We ran hybrid DFT (HSE06) on an interstitial W atom in GaN (gallium nitride) (charge +1, spin 1/2, about Cs symmetry, nucleus: Ga with 4 N at 1.89 to 1.98 Å and 1 W at 2.71 Å, 2.71 Å from the atom with the most spin) (remark: the sign means little, as η is near 1) and found that its nuclear quadrupole coupling constant (NQCC) of gallium-69 is -26.0 MHz and its ηQ is 0.97.